Q: What does HSE06 give for wurtzite-type AlN with indium substituted on 12.5% and yttrium on 12.5% of the cation sites (stress-free, one quasi-random Al36In6Y6N48 cell) (remark: this method missed its lab check)?
A: The calculated band-gap energy (counting any defect levels) is 3.92 eV.

Q: What does HSE06 give for Ce-doped tetragonal ZrO2 (P42/nmc) with 3.12% of the cation sites substituted (stress-free, one quasi-random Zr31CeO64 cell) (remark: not checked against measurements)?
A: The calculated band-gap energy (counting any defect levels) is 4.45 eV.

Task: estimate the r2SCAN+rVV10 result for Tm-doped monoclinic ZrO2 (P21/c) with Tm on 12.5% of cation sites and charge-compensating vacancies on 3.12% of O sites (stress-free, one quasi-random Zr28Tm4O62 cell) (remark: not checked against measurements; 4f levels left out).
Answer: calculated band-gap energy (counting any defect levels) 4.09 eV

Q: What does r²SCAN give for monoclinic (P21/c) ZrO2 with uncompensated vacancies on 3.12% of the O sites (clamped to the polar phase's (111) plane at +2% biaxial strain, in its own lowest orientation, Zr32O62 cell) (remark: not checked against measurements)?
A: The calculated band-gap energy (counting any defect levels) is 1.09 eV.

Task: estimate the LDA result for a periodic anatase TiO2/SiO2 (001) heterostructure (2 and 2 cation planes in turn, stress-free, space group P21/m) (remark: not checked against measurements).
Answer: calculated band-gap energy 2.19 eV

Q: What does optB86b-vdW give for a 3-layer stack of InSe in AbbA CaaC AccA stacking (sites lettered from the bottom, anions in capitals) (remark: not checked against measurements)?
A: The calculated band-gap energy is 0.82 eV.

Q: What does HSE06 on r2SCAN+rVV10 geometries give for wurtzite GaN alloyed with Er at 4.17% of the cation sites (stress-free, one quasi-random Ga46Er2N48 cell, lowest unconstrained path found for polarization reversal in 48 formula units) (remark: 4f levels left out)?
A: The calculated band-gap energy (at the transition state) is 3.04 eV.

Task: estimate the HSE06 on r2SCAN+rVV10 geometries result for In- and Ta-codoped o-HfO2 (Pca2₁), In at 12.5% and Ta at 12.5% of the cation sublattice (stress-free, one quasi-random Hf24In4Ta4O64 cell, uniform polarization reversal with oxygen crossing the cation planes, through Pbcm).
Answer: calculated band-gap energy (at the transition state) 5.15 eV

Q: What does HSE06 on r2SCAN+rVV10 geometries give for wurtzite ZnO alloyed with Ca at 25% of the cation sites ((0001) film at +1% biaxial strain, one quasi-random Zn36Ca12O48 cell) (remark: this method missed its lab check)?
A: The calculated band-gap energy (counting any defect levels) is 3.12 eV.

Q: What does HSE06 on r2SCAN+rVV10 geometries give for Ba-doped polar orthorhombic ZrO2 (Pca2₁) with Ba on 3.12% of cation sites and charge-compensating vacancies on 1.56% of O sites ((111) film at -3% biaxial strain, one quasi-random Zr31BaO63 cell, uniform polarization reversal with oxygen crossing the cation planes, through Pbcm)?
A: The calculated band-gap energy (at the transition state) is 5.04 eV.

Task: estimate the HSE06 on r2SCAN+rVV10 geometries result for wurtzite-type Al0.75Sc0.25N with calcium substituted on 2.08% and hafnium on 2.08% of the cation sites (stress-free, one quasi-random Al34Sc12HfCaN48 cell, uniform polarization reversal through the layered hexagonal structure).
Answer: calculated band-gap energy (at the transition state) 3.15 eV

Q: What does HSE06 on r2SCAN+rVV10 geometries give for La-doped layered hexagonal Al0.75Sc0.25N (16.7% of cation sites, layers held flat) (clamped to the wurtzite phase's (0001) plane at +1% biaxial strain, one quasi-random Al28Sc12La8N48 cell) (remark: this method missed its lab check)?
A: The calculated band-gap energy (counting any defect levels) is 2.35 eV.

Q: What does HSE06 on r2SCAN+rVV10 geometries give for SrHfO3 perovskite (2 La_Sr + 1 Sr vacancy per 8 f.u.) (lowest arrangement found, stress-free, space group Pm) (remark: not checked against measurements)?
A: The calculated band-gap energy is 5.89 eV.

Q: What does HSE06 on r2SCAN+rVV10 geometries give for polar orthorhombic Hf0.5Zr0.5O2 doped with 6.25% Al (cation-site basis) with both compensating (1.56%) and uncompensated (1.56%) vacancies on the O sites (stress-free, one quasi-random Hf15Zr15Al2O62 cell) (remark: not checked against measurements)?
A: The calculated band-gap energy (counting any defect levels) is 2.14 eV.

Q: What does HSE06 on r2SCAN+rVV10 geometries give for polar orthorhombic (Pca21) HfO2 with 6.25% Ce on the cation sites, the dopants filling adjacent cation planes in turn, normal to the b axis (stress-free, Hf30Ce2O64 cell) (remark: not checked against measurements)?
A: The calculated band-gap energy (counting any defect levels) is 4.04 eV.

Task: estimate the HSE06 on r2SCAN+rVV10 geometries result for Ce-alloyed polar Pca2₁ Hf0.5Zr0.5O2 with Ce on 6.25% of cation sites (stress-free, one quasi-random Hf15Zr15Ce2O64 cell, uniform polarization reversal with the polar and spacer layers swapping roles) (remark: another path to the same state is lower).
Answer: calculated band-gap energy (at the transition state) 4.16 eV

Task: estimate the DD-PBE0 on r2SCAN+rVV10 geometries result for anatase TiO2 with 1 Sc for Ti and 1 interstitial H in 16 formula units (lowest arrangement found, stress-free, space group Pm) (remark: not checked against measurements).
Answer: calculated band-gap energy 3.61 eV

Q: What does DD-PBE0 on r2SCAN+rVV10 geometries give for rutile-phase TiO2 with 1 substitutional Si on the Ti sublattice per 8-formula-unit supercell ((110) film clamped to the lattice of RuO2, space group P1) (remark: not checked against measurements; for one orientation of the dopants)?
A: The calculated band-gap energy is 3.04 eV.

Task: estimate the rev-vdW-DF2 result for monoclinic MoO2Cl2 (space group Cc) (remark: has imaginary modes; on a k-mesh that can miss the band edges).
Answer: calculated band-gap energy 1.96 eV

Task: estimate the HSE06 on r2SCAN+rVV10 geometries result for ilmenite-structured YScO3 (stress-free, space group R-3) (remark: not checked against measurements; the ilmenite-type cell's phonons weren't tested).
Answer: calculated band-gap energy 6.32 eV

Task: estimate the r²SCAN result for monoclinic (P21/c) ZrO2 with Ti on 6.25% of the cation sites (clamped to the polar phase's (001) plane at +1% biaxial strain, in its own lowest orientation, one quasi-random Zr30Ti2O64 cell) (remark: not checked against measurements).
Answer: calculated band-gap energy (counting any defect levels) 3.44 eV

Q: What does HSE06 give for tetragonal (P42/nmc) HfO2 with Y on 3.12% of the cation sites, Gd on 3.12% of the cation sites and compensating vacancies on 1.56% of the O sites (stress-free, one quasi-random Hf30YGdO63 cell) (remark: not checked against measurements; the tetragonal cell is distorted, and is tetragonal only on average; 4f levels left out)?
A: The calculated band-gap energy (counting any defect levels) is 6.08 eV.

Task: estimate the HSE06 on r2SCAN+rVV10 geometries result for aluminum–yttrium co-doped tetragonal ZrO2 (P42/nmc), on 6.25% and 6.25% of cation sites respectively, with 3.12% of O sites vacant as compensation (stress-free, one quasi-random Zr28Al2Y2O62 cell) (remark: not checked against measurements).
Answer: calculated band-gap energy (counting any defect levels) 5.49 eV

Q: What does HSE06 on r2SCAN+rVV10 geometries give for the 180° polarization domain wall on (11-20) in wurtzite-structure MgS (the armchair inversion boundary, at -3% biaxial strain across the polar axis) (remark: not checked against measurements; small changes of the gap are unreliable)?
A: The calculated band-gap energy (of a single domain, on the supercell's k-mesh) is 4.63 eV, the calculated band-gap energy (with the walls, on the supercell's k-mesh) is 4.70 eV, the ΔEv (relative to single domain) is -0.02 eV and the conduction band edge relative to a single domain's is 0.04 eV.